[DFT-r2SCAN] monoclinic HfZrTi4N6(100) (No. 12), 13.8 Å thick film (remark: doubtful: it includes the strain energy of another functional's geometry): surface energy = 3.00 J/m²
[DFT-PBE] γ-CuBr(110), 8.1 Å thick film: surface energy = 0.02 J/m²
[DFT-PBEsol] trigonal AgCuAl(11-20) (No. 156), 5.6 Å thick film: surface energy = 1.24 J/m²
[CHGNet 0.3.0 (machine-learned potential)] face-centered cubic Au(111), 9.4 Å thick film: surface energy = 0.36 J/m² [lab value: Au (fcc, Fm-3m): mean surface energy 1.4 J/m² (solid surface tension)]
[PET-OMAD-S (machine-learned potential)] TiZnTe4 (P2/m), (100) surface, 11.8 Å film: surface energy = 0.03 J/m²
[DFT (LDA)] CdHgSTe (R3m), (11-20) surface, 4.4 Å film (remark: doubtful: it includes the strain energy of another functional's geometry): surface energy = 0.31 J/m²
[DFT-PBE] orthorhombic CdHgZnTe3(010) (No. 44), 6.9 Å thick film: surface energy = 0.19 J/m²
[DFT-r2SCAN] orthorhombic LaSbO4(010) (No. 60), 12.9 Å thick film: surface energy = 1.04 J/m²
[RPBE] orthorhombic BAlN2(010) (No. 31), 10.1 Å thick film (remark: doubtful: it includes the strain energy of another functional's geometry): surface energy = 5.06 J/m²
[EAM (force field)] MoSi2-type AlAu2 (I4/mmm), (001) surface, 8.8 Å film: surface energy = 1.40 J/m²
[DFT (LDA)] cubic ZnTe(110) (No. 216), 6.6 Å thick film: surface energy = 0.51 J/m² [lab value: surface energy 0.56 J/m² ((110) face, fracture energy, fracture experiments)]
[DFT (LDA)] rhombohedral InGaSbBi(11-20) (No. 160), 4.5 Å thick film: surface energy = 0.43 J/m²
[DFT-PBE] FeAl (Pm-3m), (110) surface, 16.3 Å film: surface energy = 1.89 J/m²
[MACE-MPA-0 (machine-learned potential)] FeNiB2 (Pmn21), (100) surface, 7.7 Å film: surface energy = 2.50 J/m²
[DFT-PBE] orthorhombic ordered Hf0.5Zr0.5O2(100) (No. 65), 10.4 Å thick film: surface energy = 1.08 J/m²
[MACE-MPA-0 (machine-learned potential)] W2MoGeSi5 (Cm), (010) surface, 6.8 Å film: surface energy = 1.86 J/m²
[PET-OMAD-S (machine-learned potential)] vacancy-ordered double perovskite Rb2WCl6(111) (No. 225), 22.7 Å thick film: surface energy = 0.08 J/m²
[SevenNet-l3i5 (machine-learned potential)] monoclinic Ti3CN2(100) (No. 12), 9.0 Å thick film: surface energy = 2.76 J/m²
[PET-OMAD-S (machine-learned potential)] Au3Ag2 (Immm), (001) surface, 14.3 Å film: surface energy = 1.20 J/m²
[DFT-PBE] rhombohedral ZnGeN2(11-20) (No. 160), 6.4 Å thick film: surface energy = 1.07 J/m²
[DFT-PBE] rhombohedral Al2CO(11-20) (No. 160), 4.8 Å thick film (remark: doubtful: it includes the strain energy of another functional's geometry): surface energy = 1.47 J/m²
[LAK] GdVO4 (I41/amd), (110) surface, 10.3 Å film (remark: doubtful: it includes the strain energy of another functional's geometry): surface energy = 0.96 J/m²
[PET-OMAD-S+D3(BJ) (machine-learned potential)] cubic InN(110), 8.8 Å thick film: surface energy = 1.82 J/m²
[DFT (LDA)] hexagonal Mo2Ni3P(10-10) (No. 194), 4.1 Å thick film (remark: doubtful: it includes the strain energy of another functional's geometry): surface energy = 3.13 J/m²